First-principles data

Compound & Symmetry & System & experiment & Functional & Remark & Result \\
\hline
cubic MgRh2Al & #225 & - & - & PBEsol & - & calculated E_gap 0.00 eV \\
tetragonal SrMoSe4 & #88 & - & - & r2SCAN+D3(BJ)-ATM & doubtful & one-third of the trace of the high-frequency dielectric tensor 8.199; long-wavelength refractive index n∞ averaged over polarisation directions 2.864 \\
RbClF2 & C2/m & on the lattice of CsClF2 & - & PBEsol & - & mean nearest-neighbour distance 2.143 angstrom; average nearest-neighbor distance at the 6-coordinate Rb site 2.991 angstrom \\
orthorhombic TaRu5 & #65 & - & - & PET-OMat-S (machine-learned potential) & - & bulk modulus B0 265 GPa \\
cubic Ba2ErPO6 & #225 & +1.6% uniaxial strain parallel to [110] & - & PET-OMat-S (machine-learned potential) & - & elastic strain energy 2.447 meV/atom; σ (uniaxial, tension positive) 3.691 GPa \\
rhombohedral CsAcSeTe & #160 & -2.4% uniaxial strain parallel to [0001] & - & HSE06 & - & volume 42.0 A^3/atom \\
cubic ScPdAs & #216 & - & - & PBEsol & - & calculated E_gap 0.50 eV \\
monoclinic ZnMoSe4 & #13 & - & - & LDA & - & calculated E_gap 0.00 eV \\
orthorhombic B3PAsSb & #44 & - & - & PBEsol & - & bulk modulus B0 135 GPa \\
monoclinic ZrSe2 & #11 & - & ZrSe2 (P-3m1): optical gap = 1.2 eV (nominal composition, actually Se-deficient, optical measurements) & mTASK & - & calculated E_gap 1.30 eV \\
rhombohedral ordered Mg0.8Zn0.2S & #160 & - & - & r2SCAN+D4 & - & calculated direct gap Eg,dir 3.334 eV \\
PtAl4 & R-3m & - & - & BEEF-vdW & - & c-axis resistivity–mean free path product 8.680 10⁻¹⁶ Ω m² \\
tetragonal Zn6SeTe5 & #115 & - & - & WC & - & volume 27.8 A^3/atom \\
hexagonal ScTe & #194 & P = 3 GPa & - & HSE06 & without LO-TO splitting & top zone-centre optical mode 243 1/cm \\
PbRu2O6 & P-31m & - & - & PBEsol & - & volume 13.2 A^3/atom \\
hexagonal SrAg5 & #191 & +3% (11-20) biaxial strain & - & HSE06 & - & DOS within ~0.2 eV of EF 0.315 states/eV per atom; average in-plane stress (tensile positive) 2.333 GPa \\
trigonal ordered Mg0.75Hg0.25O & #156 & - & - & PBEsol & without LO-TO splitting & top zone-centre optical mode 635 1/cm \\
tetragonal MgGdPtGe2 & #119 & - & - & r2SCAN & - & volume 18.9 A^3/atom \\
orthorhombic ordered Ga0.2Al0.8N & #71 & +3% uniaxial strain parallel to [010] & - & HSE06+BSE & - & refractive index at 589 nm including excitonic effects 2.365 \\
cubic K2TaRuO6 & #225 & - & - & MACE-MPA-0 (machine-learned potential) & - & lowest optical phonon frequency at Γ (imaginary shown as negative) 140.4 1/cm \\
tetragonal LuNi2Si2 & #139 & -2% uniaxial strain parallel to [100] & - & PBEsol & without LO-TO splitting & top zone-centre optical mode 438 1/cm \\
tetragonal Rb2AsOF5 & #107 & -0.5% (110) biaxial strain & - & r2SCAN & - & lowest optical phonon frequency at Γ (imaginary shown as negative) 63.58 1/cm; one-third of the trace of the high-frequency dielectric tensor 2.048; long-wavelength refractive index n∞ averaged over polarisation directions 1.431 \\
cubic YGaF6 & #225 & - & - & HSE06 & - & volume 16.7 A^3/atom \\
orthorhombic Ag2GeTe2Se & #36 & with the lattice vectors of Ag2GeTe2S & - & GW (G0W0@r2SCAN) & - & calculated direct gap Eg,dir 0.804 eV \\
cubic LaYPdZn & #216 & - & - & PBEsol & - & volume 23.0 A^3/atom \\
tetragonal NaBaSeF & #129 & with the lattice vectors of NaBaTeF & - & PBEsol & without LO-TO splitting & top zone-centre optical mode 252 1/cm \\
Si3GeN4 & Pm & - & - & r2SCAN+D3(BJ) & - & one-third of the trace of the high-frequency dielectric tensor 5.040; long-wavelength refractive index n∞ averaged over polarisation directions 2.245 \\
monoclinic TeSe2 & #5 & - & - & optPBE-vdW & doubtful: it relaxed to a cell whose proportions differ from the given one's by over 8% & calculated direct gap Eg,dir 0.560 eV \\
stibnite Sb2S3 & - & +2% uniaxial strain parallel to [001] & unstrained Sb2S3 (Pnma): smallest direct gap = 1.72 eV (single crystal, direct, optical absorption) & PBEsol0 & - & calculated direct gap Eg,dir 2.719 eV \\
rhombohedral Mg3GeN3 & #148 & - & - & r2SCAN & without LO-TO splitting & top zone-centre optical mode 750 1/cm \\
rhombohedral TaMo6 & #166 & - & - & MACE-MPA-0 (machine-learned potential) & - & volume 16.0 A^3/atom \\
tetragonal PtRhCuAl & #131 & - & - & optPBE-vdW & - & ΔEf -0.62 eV per atom \\